* β-Ga₂O₃, Mo(Ga), charge +2, spin 1/2, on the Ga site with 6 O at a mean 2.00 Å, about Cs symmetry, nucleus: Ga with 4 O at 1.81 to 1.94 Å, 3.38 Å from the atom with the most spin: PBEsol on HSE06 geometries (remark: the isotropic part lacks core polarization) isotropic hyperfine parameter a(⁶⁹Ga) 8.46 MHz, ⁶⁹Ga anisotropic hyperfine parameter b (A∥ = a + 2b) 0.45 MHz
* ordered Hf₀.₅Zr₀.₅O₂ (space group Pc, monoclinic), La(Zr)-Si(Hf) pair, polar orthorhombic phase, Hf and Zr in alternate (001) planes, charge 0, spin 1/2, about C1 symmetry, nucleus: La with 8 O at 2.31 to 2.72 Å, part of the defect, 4.41 Å from the atom with the most spin: r2SCAN on HSE06 geometries (remark: a lower, rearranged state exists) site spin magnetisation (Voronoi-cell integration) 0.000 electrons
* the reaction Ru(C2H5)Cp(CO)2* → Ru(C2H5)Cp(CO)* + CO* on Ru(0001) precovered with 7.5 CO per nm², 1.59 nm² cell: harmonic transition-state theory on RPBE//rev-vdW-DF2 (remark: may be too fast, as any rise to the separated fragments isn't counted; the reactant is unbound in this method, so this means little) log10 of the forward rate constant in s⁻¹ at 200 °C 9.2, log10 of the forward rate constant in s⁻¹ at 300 °C 9.9, log10 of the forward rate constant in s⁻¹ at 400 °C 10.4
* the reaction TiCpCl3* + H* → TiCl3* + CpH* on Si-terminated C54-TiSi2(111) precovered with 13.9 H per nm², 1.36 nm² cell: rev-vdW-DF2 (remark: this method missed its lab check on clean surfaces' barriers; the surface itself rearranges; the barrier may be too high, as the path starts above the reactants' lowest state; the layer rearranges into a higher form than its reference, and a lower one may exist; may include a further rebuilding of the surface; only an estimate, as no saddle converged; further bonds break past the saddle) energy barrier measured from the isolated adsorbed reactants 3.83 eV
* Sn-O bond cleavage of the Sn(OH)₃-OZn(OH)(H₂O)₂ cluster for an oxide of In, Ga, Zn or Sn such as IGZO or ITO, by H₃PO₄ in aqueous solution, 1 M etchant, 3 more waters treated explicitly, bond from the metal to the incoming group forms first: ωB97M-V/SMD//B3LYP-D4 (remark: this method missed its lab check; includes the metal's uptake of water; the metal may hold too few waters; forms with a further bridge, which can be much lower, were left out) ΔG(separated reactants → reactant complex) at 25 °C -125.1 kJ/mol, ΔG_TS1 relative to the sum of the isolated reactants (Sn–O bond making, T = 25 °C) -111.5 kJ/mol, G_rel of the 1st intermediate (intact bond, new metal-bound group other than H2O, T = 25 °C, referenced to separated reactants) -163.3 kJ/mol, ΔG(IM2) relative to isolated reactants (bond unbroken, new metal-bound group other than H₂O, T = 25 °C) -131.7 kJ/mol, G(TS3, Sn-O breaking) − ΣG(isolated reactants) at 25 °C -121.2 kJ/mol, ΔG of the product complex vs. separated reactants (25 °C) -140.4 kJ/mol
* hydroxylated (101) face of α-cristobalite SiO₂ with 4.9 OH nm⁻² present as single silanols, band of the O-H stretch of OH bonded to Ge (one mode per cell) at the reacting site before the step Ge-O-H* + Hf(NMe2)4 → Ge-O-Hf(NMe2)3* + HNMe2 (earlier: GeCl4 binds at O-H and loses Cl as HCl, then H2O replaces the grafted group's Cl with OH, releasing HCl (three times)), cell area 1.6 nm²: PBEsol average length of the stretching bonds 0.974 Å
* ZrO₂(1̄11) (monoclinic, hydroxylated, bridging OH at 4.5 nm⁻²), surface Zr atom (bonded to 6 O, and to Cl of the adsorbate; 1.5 Å below the adsorbate-free surface's top heavy atom; one of 2 alike) beside intact adsorbed HfCp2Cl2, adsorption density 0.75 nm⁻²: r2SCAN on r2SCAN+rVV10 geometries (remark: partly dissociated, with a bond stretched by over 18%; at best metastable, as a reacted form is lower; a bond of the surface opens) Bader charge on Zr in the ground state 2.63 e, Bader charge on core-ionised Zr, counting the hole's positive charge 2.67 e, range of initial-state Zr 3d5/2 core-level shifts among like atoms (max − min) 0.06 eV
* thermal ALD of ZrSi2 on Si-terminated ZrSi2(021) (axes c < a < b) from ZrCpCl3, then SiH2Cl2, doses: 10 Pa for 2 s then 100 Pa for 10 s, with 5 s purges: a mean-field microkinetic model on optB88-vdW//rev-vdW-DF2 (worse than guessing on published processes) (remark: this model missed its lab check; the model has no sink for the precursor's carbon, so any that stays limits growth; some by-products' volatility is assumed; saturation is unsure, as dense layers rebuild the surface; no growth of ZrSi2, with solid C favoured; that may be false, as this functional puts deposition too far uphill) net Si gain per ALD cycle at a substrate temperature of 400 °C 0.00 atoms/nm², net Zr gain per ALD cycle at a substrate temperature of 400 °C 0.00 atoms/nm²
* initially bare Ta(110), after adsorbing 1.1 Cl per nm², 0.92 nm² cell: r2SCAN+rVV10 number of cleaved back bonds in the supercell 0
* alpha-Al₂O₃, Ca(Al)-N(O) pair, charge -1, spin 1/2, about C1 symmetry, nucleus: Al with 5 O at 1.88 to 1.97 Å and 1 N at 1.96 Å, 1.96 Å from the atom with the most spin: DD-PBE0 on HSE06 geometries e²qQ/h of ²⁷Al -5.43 MHz, site spin magnetisation (Voronoi-cell integration) -0.002 electrons
* gallium zinc oxide (amorphous, 1 Ga per 5 Zn), Zn atom (bonded to 4 O; 2.44 Å from the defect) (the lower in coupling of 2 such) at interstitial H (charge +1; as a hydroxyl; nearest metals Zn at 2.4 Å, Zn at 2.4 Å, Zn at 2.5 Å, Zn at 2.6 Å and Zn at 2.8 Å): LAK on r2SCAN geometries (remark: such values missed their lab check; a learned potential made the glass; includes a lasting rearrangement of the glass) ⁶⁷Zn NQCC (C_Q) 17.1 MHz
* B1-phase AlN with Ga occupying 12.5% and Gd occupying 12.5% of cation sites, relaxed lattice parameters and positions (zero stress), one Al₃₆Ga₆Gd₆N₄₈ SQS, no configurational averaging: HSE06 on r2SCAN+rVV10 geometries (remark: not checked against measurements; 4f levels left out) highest occupied level relative to that of the wurtzite phase, aligned at the anions 0.66 eV, conduction band minimum relative to that of the wurtzite phase, anion-aligned -0.06 eV
* surface reaction Si₂Cl₆(ads) → 2 SiCl₃(ads) on Si-terminated tetragonal MoSi₂(112) with 4.8 I per nm² coadsorbed, surface cell area 1.24 nm²: RPBE//rev-vdW-DF2 (remark: the barrier may be too high, as the path starts above the reactants' lowest state; the surface itself rearranges; the layer rearranges into a higher form than its reference, and a lower one may exist; the clean surface's value is doubtful) transition-state energy relative to that on the clean surface, both referenced to the gas phase 4.14 eV
* indium gallium oxide (amorphous, 3 In per 1 Ga), O atom (bonded to 4 In; 3.24 Å from the defect) at an O vacancy with one H 2.3 Å away (charge -1; as H on metal; the missing O was bonded to 3 In; the metals nearest to the vacant site are In at 1.3 Å, In at 2.0 Å, In at 2.5 Å, In at 3.7 Å and In at 3.8 Å): LAK on r2SCAN geometries (remark: such values missed their lab check; a learned potential made the glass; the structure isn't a minimum in HSE06; it may ionize in a larger cell; metals trap two of the electrons, and in HSE06 such forms are almost never as stable as charge +1) ¹⁷O quadrupole coupling constant (C_Q) 1.65 MHz
* Si(001)-(2×1):H surface (termination intact outside the sites involved), those unreacted Ge-H bonds that were held in place (1 per cell) around the step GeH3* → GeH* + H2(g) (at the two atoms of one dimer (Ge-GeH3 and Ge-H)), cell area 2.4 nm²: finite-field PBEsol (remark: not checked against measurements; each bond is taken as a local mode) total IR absorption intensity of these bonds' stretches in the step's initial state (E-field along the surface normal) 18 km/mol
* amorphous SiOCN with 11% H (modelled as Si40O40N18C10H14), reaction Si-O + CH3OH → Si-OCH3 + H-O of one molecule with one Si-O bond, at one 1.6 Å bond picked as typical, with the attacked Si bonded to 3 O and 1 C, and the leaving O to 2 Si at an angle of 120° to the bond: transition-state theory on r2SCAN+rVV10 (remark: not checked against measurements; the glass is a bond-switching model; may be several orders of magnitude too high; rough, as the saddle's unstable mode wasn't resolved; the attacked bond doesn't fully break; a higher saddle may lie on the way; no tunnelling or back reaction) decadic logarithm of the rate coefficient in s⁻¹ for a molecule in the site neighbouring the bond at 25 °C -39.0, decadic logarithm of the rate in s⁻¹, normalised per bond, with the dissolved molecules in equilibrium with 1 bar of gas at 25 °C -39.0
* InGaZnO4 (R3m) with La on 6.25% of the Zn sites (7.7×10²⁰ cm⁻³), crystal with Ga and Zn in separate layers, periodic array of neutral dopants, at the undoped r2SCAN lattice, no spin-orbit coupling: TASK on r2SCAN geometries (remark: not checked against measurements) E_F − E_CBM 0.902 eV
* amorphous InGaZnO_x (In/Ga/Zn molar ratio 1/2/1), O atom (bonded to 1 In and 2 Ga at 1.82 to 2.21 Å), undefected host, quenched structure no. 6: r2SCAN (remark: such values missed their lab check; a learned potential made the glass) ¹⁷O quadrupole coupling constant (C_Q) 5.20 MHz, electric field gradient asymmetry parameter 0.45
* cubic WN (space group Pm3̄m, cubic), Pdᵢ migration: RPBE on r2SCAN geometries (remark: not checked against measurements) migration energy for three-dimensional diffusion 3.79 eV, formation energy of the highest transition state for Pd migration, referenced to bulk Pd 7.64 eV, energy of the true interstitial relative to the lowest-energy configuration, in which it occupies a host site 0.56 eV, direct interstitial hopping barrier (no intermediate substitutional configuration) 3.24 eV
* GeO₂(110) (rutile, initially clean) + 1.9 HBr(ads) per nm², 1.07 nm² surface cell: r2SCAN+rVV10 (remark: sensitive to the slab's thickness) number of cleaved back bonds in the supercell 0
* an O vacancy with added F near the interface of Si4O5N2 on Si(001), 0.6 Å into the Si from interface 2: HSE06 (remark: one site in one model) spin-only total magnetic moment of the supercell, charge state -1 0.00 Bohr magnetons, nearest-neighbor distance of the F atom, to Si, charge state -1 1.669 Å, net atomic charge on the F atom from IAO population analysis, charge state -1 -0.57 e
* 4H-SiC (P63mc) doped with 7.6×10²⁰ cm⁻³ O (1.56% of the C sublattice), neutral dopant in a periodic supercell, quasi-cubic site with 4 Si neighbors, undoped r2SCAN lattice parameters, C_s site symmetry, without SOC: TASK on r2SCAN geometries (remark: not checked against measurements; another form is close in energy, and other methods may prefer it; other states lie between the host-like edges) calculated doping-induced band gap change between the host-like band edges 0.075 eV
* dissociation of adsorbed N₂O into adsorbed NO and N on Cl-precovered Ir(111) (7.8 Cl atoms per nm²), surface cell area 1.03 nm²: r2SCAN+rVV10//rev-vdW-DF2 (remark: not checked against measurements; the layer rearranges into a higher form than its reference, and a lower one may exist; the search may have missed a lower arrangement of the layer) reaction energy for separately adsorbed reactants and products -0.57 eV
* gallium zinc oxide (amorphous, 2 Ga per 1 Zn), Zn atom (bonded to 4 O; 3.00 Å from the defect) at an O vacancy holding one H (charge +1; as H on metal; the missing O was bonded to 2 Ga and 1 Zn; nearest metals Ga at 1.7 Å, Zn at 3.0 Å, Ga at 3.0 Å, Ga at 3.2 Å and Ga at 3.5 Å): r2SCAN (remark: such values missed their lab check; a learned potential made the glass; includes a lasting rearrangement of the glass) ⁶⁷Zn NQCC (C_Q) 31.6 MHz, electric field gradient asymmetry parameter 0.73